| formula | symmetry | case | method | remark | result | lab value |
|---|---|---|---|---|---|---|
| Pb5S3Se2 | C2/m | neutral S interstitial, vs. pure elements, 30 atoms/cell | PET-OMat-S (machine-learned potential) | - | energy of formation 1.20 eV | - |
| Sn2Si9Ge | Fmm2 | - | r2SCAN | - | hole effective mass (harmonic mean over directions) 0.237 m_e; Hill-averaged shear modulus GH 43.18 GPa; E_Hill 108.6 GPa; highest phonon frequency at q = 0 for the cell used in the calculation 491.6 cm⁻¹; enthalpy of mixing ΔH_mix from the Fmm2 end members SnSi3 and Si3Ge 4.364 meV per atom; Poisson's ratio from the Hill-averaged bulk and shear moduli 0.258 | - |
| In4SiGe3O14 | R-3m | - | PBE+D3(BJ) | - | electron effective mass 0.19 m_e | - |
| PbTi3O8 | Cmmm | neutral Ti vacancy (site 1 of 2), vs. pure elements, 24 atoms/cell | PBE | doubtful: it includes the strain energy of another functional's geometry | energy of formation 14.78 eV | - |
| Ga4PAs2Sb | R3m | - | PBE+D4 | doubtful: it includes the strain energy of another functional's geometry | formation energy per atom -0.25 eV atom⁻¹ | - |
| Sb2OS2 | - | 2D sheet | PBEsol | - | electron affinity χ 3.53 eV | - |
| 4H-SnS2 | P63mc | sheet, 2 layers | LDA | - | electron affinity χ 5.62 eV | SnS2 (P-3m1): electron affinity = 4.24 eV |
| Rb4MoSeS3 | R3m | - | PBE | - | mean atomic volume 35.4 A^3/atom | - |